{"formula": "tantalum tungsten molybdenum phosphide (TaWMoP3)", "sg": "No. 38", "xc": "DFT-PBEsol", "remark": "without LO-TO splitting", "highest zone-center phonon frequency [cm-1]": 433}